- YMnFeSi2 [F222], F222 order: PET-OMat-S (machine-learned potential) B0 129 GPa
- Sr3PbO4 [Pm-3m], with the lattice vectors of Sr3CaO4: r²SCAN B0 120 GPa
- Co2AlSi2 [P-3m1]: MACE-MPA-0 (machine-learned potential) B0 185 GPa
- Cd2Sn2Sb3P [C2]: PET-MAD-S 1.6 (machine-learned potential) B0 45 GPa